{"compound": "HgZn2SeTe2", "space_group": "I-4m2", "method": "HSE06@PBE", "calculated smallest direct gap [eV]": 0.834}
{"compound": "ordered W0.25Mo0.75Se0.5Te1.5", "space_group": "P3m1, no. 156", "system": "uniaxial strain ε = +1.5% along [0001]", "method": "HSE06@PBE", "calculated band gap [eV]": 0.78}
{"compound": "Ga2Sc8InYN12", "space_group": "C2/m, no. 12", "method": "PET-OMat-S (machine-learned potential)", "volume [Å³/atom]": 11.7}
{"compound": "AlIn5P6", "space_group": "P3m1, no. 156", "method": "PBE", "elastic constant C13 [GPa]": 33.44, "elastic constant C33 [GPa]": 123.3, "elastic constant C44 [GPa]": 29.25}
{"compound": "Al3VN", "space_group": "Pm-3m, no. 221", "method": "SevenNet-l3i5 (machine-learned potential)", "lowest optical phonon at the zone centre (negative if imaginary) [cm⁻¹]": -119.2}
{"compound": "Co2Si", "space_group": "Pnma, no. 62", "system": "spin-paired calculation", "method": "PBEsol", "remark": "doubtful: it includes the strain energy of another functional's geometry", "energy relative to the ferromagnetic start [meV per Co atom]": 1.04}
{"compound": "Sn2GeSi5", "space_group": "Cm", "method": "LDA", "volume [Å³/atom]": 22.8}
{"compound": "ZnCu", "space_group": "R-3m, no. 166", "system": "(0001) plane strained biaxially by +1.5%", "measured": "unstrained ZnCu (zhanghengite, Pm-3m): density 8.32 g/cm³ (calculated from X-ray cell)", "method": "PBEsol", "lattice constant a [Å]": 2.659, "lattice constant c [Å]": 12.36, "density [g/cm³]": 8.487, "mean distance to the nearest neighbour [Å]": 2.569, "shortest distance from Zn to its first shell of neighbours [Å]": 2.569, "longest distance from Zn to its first shell of neighbours [Å]": 2.659}
{"compound": "Na4AsBr", "space_group": "I4/mmm, no. 139", "system": "(001) plane strained biaxially by -1%", "method": "LDA", "volume [Å³/atom]": 26.1}
{"compound": "C40 WSi2", "measured": "a = 4.61, c = 6.415 Å (hexagonal C40), density 10.12 g/cm³ (CrSi2 type (C40), X-ray density)", "method": "r²SCAN", "lattice constant a [Å]": 4.579, "lattice constant c [Å]": 6.610, "density [g/cm³]": 9.960, "mean distance to the nearest neighbour [Å]": 2.563}
{"compound": "SnS", "system": "two-dimensional (2D) nanosheet, constrained to the SnSe lattice", "method": "HSE06@PBE", "calculated smallest direct gap [eV]": 2.136}
{"compound": "Cd2Mn2SeTe3", "space_group": "P3m1", "method": "PET-OMat-S (machine-learned potential)", "volume [Å³/atom]": 25.5}
{"compound": "Sn2Si5", "space_group": "R3m, no. 160", "method": "PBEsol", "formation energy [eV/atom]": 0.15}
{"compound": "GaAl2In3Se6", "system": "two-dimensional (2D) nanosheet, both in-plane lattice constants changed by +0.75%", "method": "WC", "energy relative to the unstrained cell [meV/atom]": 0.687, "mean in-plane stress, positive in tension [N/m]": 0.590}
{"compound": "wurtzite BeO", "space_group": "P63mc", "system": "+3% uniaxial strain along [11-20], other dimensions held", "method": "PBE", "energy relative to the unstrained cell [meV/atom]": 7.456, "uniaxial stress, positive in tension [GPa]": 11.76}
{"compound": "ScBN2", "space_group": "P3m1, no. 156", "system": "at p = 4 GPa", "method": "PBEsol", "volume [Å³/atom]": 9.8}